Computed values

Calculations on orthorhombic Ca₂IrRhGe₄ in No. 38 with DFT-PBEsol yield an electronic DOS in a window of about ±0.4 eV centered on the Fermi energy of 0.417 states/eV per atom.

Calculations on orthorhombic triiron boride in No. 62 with GAM yield an electronic DOS in a window of about ±0.4 eV centered on the Fermi energy of 0.645 states/eV per atom, a degree of spin polarisation around EF of -49.96 % and a largest atomic spin magnetic moment of 2.500 μB.

With DFT-r2SCAN, we obtain for the (100) surface of tetragonal Pd₂Cu₂InSn in No. 107 (3.8 Å film) an electronic DOS in a window of about ±0.2 eV centered on the Fermi energy of 0.407 states/eV per atom.

Calculations on the (010) surface of orthorhombic Ag₂CuAl₂ in No. 44 (3.8 Å film) with DFT-HSE06 yield an electron work function of 4.0 eV.

Calculations on tetragonal Ba₄AgZn in No. 123 with DFT-HSE06 yield a bulk elastic modulus of 14 GPa.

With DFT-r2SCAN, we obtain for Cd substituting for Ge in kesterite Cu2ZnGeS4 in I-4 (1 in 4) (remark: doubtful: the moment doesn't fit the electron count, so bands are partly filled on this k-mesh) a M_tot per cell of 0.593 μB and a largest atomic spin magnetic moment of 0.043 μB.

Calculations on the (11-20) surface of NiCu5 in P-3m1 (7.5 Å film) with DFT-r2SCAN yield an electronic DOS in a window of about ±0.2 eV centered on the Fermi energy of 0.438 states/eV per atom, a degree of spin polarisation around EF of -18.45 % and a largest atomic spin magnetic moment of 0.632 μB.

With MACE-MPA-0 (machine-learned potential), we obtain for monoclinic Fe₅Pt₂Ni₅ in No. 12 a G_VRH of 86.27 GPa, a VRH Young's modulus of 225.9 GPa, a νH of 0.309, an aggregate compressional wave velocity VP of 5.374 km s⁻¹, a shear sound speed (polycrystalline) of 2.823 km s⁻¹ and a θD from the mean sound velocity of 407.1 K.

Calculations on the (010) surface of orthorhombic Rb₃Li₂I₅ in No. 71 (6.1 Å film) with r2SCAN+D3(BJ)-ATM yield a surface energy σ of 0.2 J/m².

Calculations on O at the N position (site 1 of 2) in hexagonal Zr₃CN₂ in No. 187 (1 in 12) with DFT-HSE06 yield a ΔE_sub of -1.9 eV.

Calculations on Rh at the Si position in fluorite-type cobalt disilicide (1 in 16) with DFT-r2SCAN yield a ΔE_sub of 0.7 eV.

Calculations on triclinic In₃GaNAs₃ in No. 1 with DFT-r2SCAN yield an atomic volume of 23 Å^3/atom.

With DFT-PBEsol, we obtain for tetragonal FeCoPtNi₅ in No. 123 an a-axis lattice constant of 3.551 Å and a c-axis lattice parameter of 7.081 Å.

With rev-vdW-DF2, we obtain for neutral antisite Hg on the S sublattice (site 1 of 4) in triclinic CdHgZnS₃ in No. 1 (24-atom cell, from the pure elements) a formation enthalpy of 2.2 eV.

With DFT-PBEsol, we obtain for the (100) surface of tetragonal HfMn₂P₂ in No. 139 (3.8 Å film) a surface energy σ of 2.1 J/m².

With HISS, we obtain for the (100) surface of tetragonal BaRhPdSb₂ in No. 129 (9.4 Å film) an electron work function of 4.0 eV.